* substitutional N on an O site near the amorphous HfO<sub>2</sub>/amorphous InGa<sub>3</sub>Zn<sub>2</sub>O<sub>8</sub> interface, z = 2.3 Å into amorphous InGa<sub>3</sub>Zn<sub>2</sub>O<sub>8</sub>, with z = 0 at interface 1: r2SCAN (remark: one site in one model; shallow levels aren't counted; includes a wider rearrangement of the stack; a more oxidized form may be more stable; its depth differs with its charge) stable charge with the Fermi level at the VBM of amorphous InGa3Zn2O8 5 e, stable charge with the Fermi level at the CBM of amorphous InGa3Zn2O8 -1 e
* substitutional N on an O site near the amorphous Al<sub>2</sub>O<sub>3</sub>/amorphous InGa<sub>3</sub>Zn<sub>2</sub>O<sub>8</sub> interface, d = 0.2 Å from interface 1 into a-InGa<sub>3</sub>Zn<sub>2</sub>O<sub>8</sub>, first shell 1 Al / 1 Ga / 1 Zn: HISS (remark: one site in one model; shallow levels aren't counted; a nearby site is lower; a lower state of another sort isn't counted; includes a wider rearrangement of the stack; a more oxidized form may be more stable; its depth differs with its charge) stable charge with the Fermi level at the VBM of amorphous InGa3Zn2O8 5 e, stable charge with the Fermi level at the CBM of amorphous InGa3Zn2O8 -1 e